DFT results

* ordered Si₀.₅Sn₀.₅ (space group Pnnm, no. 58): GGA-PBEsol bulk modulus 63 GPa
* lithium aluminum disulfide (space group I-42d, no. 122): GGA-PBEsol bulk modulus 48 GPa
* Mg1 Pt1 Rh1 Sc1 (space group P-42m, no. 111): MACE-MPA-0 (machine-learned potential) bulk modulus 131 GPa
* Al6 Si5 (space group R-3c, no. 167): GGA-PBEsol bulk modulus 81 GPa
* manganese carbodiimide (space group P6₃/mmc, no. 194): PET-OMat-S (machine-learned potential) (remark: not the ground state) bulk modulus 116 GPa
* Al2 W1 Zr2 (space group P4/mbm, no. 127): PET-MAD-S 1.6 (machine-learned potential) bulk modulus 126 GPa
* Ti5WRu4 (space group P4/mmm), on the lattice of V5WRu4: PET-OMat-S (machine-learned potential) bulk modulus 280 GPa
* Hf1 N2 Zn1 (space group P3m1, no. 156): r²SCAN bulk modulus 201 GPa
* Ta3 V4 (space group I4/mmm, no. 139): MACE-MPA-0 (machine-learned potential) bulk modulus 174 GPa
* Ir1 Rh3 (space group Pm-3m, no. 221): r²SCAN bulk modulus 308 GPa
* C6H8N3O5Re (space group P-1): r2SCAN+D3(BJ) bulk modulus 14 GPa
* As4 Be1 Cd1 Si2 (space group I-4, no. 82): GGA-PBEsol bulk modulus 74 GPa
* Cd1 Rb2 Si1 Te4 (space group I-42m, no. 121): PET-OMAD-S (machine-learned potential) bulk modulus 17 GPa
* Cd1 Hg3 S7 Zn3 (space group R3m, no. 160): Stillinger-Weber (force field) bulk modulus 83 GPa
* InGaAl4Bi2Sb4 (space group Cm): PET-OMAD-S (machine-learned potential) bulk modulus 45 GPa
* Ba1 Bi1 Br1 Ca1 (space group R-3m, no. 166), constrained to the BaCaSbBr lattice: r²SCAN bulk modulus 32 GPa
* Al1 K1 Te2 (space group P4₂/m, no. 84): SevenNet-l3i5+D3(BJ) (machine-learned potential) bulk modulus 7 GPa
* Fe1 Mn2 Nb1 (space group P4/mmm, no. 123): SevenNet-0 (machine-learned potential) bulk modulus 209 GPa
* C2 Ga1 Mo3 (space group P6₃/mmc, no. 194): PET-OMat-S (machine-learned potential) bulk modulus 200 GPa
* Au4AlGa3O8 (space group P1): MACE-MPA-0 (machine-learned potential) (remark: doubtful: it relaxed to a cell whose proportions differ from the given one's by over 8%) bulk modulus 40 GPa
* FeRu2Co2Pt4 (space group Cm): PET-OMat-S (machine-learned potential) bulk modulus 88 GPa
* TaGeSb (space group P4/nmm): PET-OMat-S (machine-learned potential) bulk modulus 127 GPa
* Al2 Ir2 Mn1 Ni1 Sc2 (space group P-4m2, no. 115): PET-OMat-S (machine-learned potential) bulk modulus 135 GPa
* Br1 Cu3 I2 (space group Imm2, no. 44): PET-OMat-S (machine-learned potential) bulk modulus 41 GPa
* Al1 N4 Sc2 Y1 (space group Cm, no. 8): r²SCAN bulk modulus 182 GPa
* Na2 O6 Te1 Zr1 (space group R-3, no. 148): GGA-PBEsol bulk modulus 137 GPa
* Hf2V2CN3 (space group Cmmm): PET-OMat-S (machine-learned potential) bulk modulus 243 GPa
* ordered Cs₀.₅Rb₀.₅H (space group P4/mmm, no. 123): PET-MAD-S 1.6 (machine-learned potential) bulk modulus 15 GPa
* As1 Bi1 La1 Lu1 (space group R3m, no. 160): MACE-MPA-0 (machine-learned potential) bulk modulus 61 GPa
* Ag1 In4 Ni1 (space group P4/mmm, no. 123): SevenNet-l3i5 (machine-learned potential) bulk modulus 56 GPa
* Mg1 Mn1 Si1 (space group P4/nmm, no. 129): r²SCAN (remark: doubtful) bulk modulus 76 GPa
* I6 Li2 Te1 (space group R-3, no. 148): PET-MAD-S 1.6+D3(BJ) (machine-learned potential) bulk modulus 14 GPa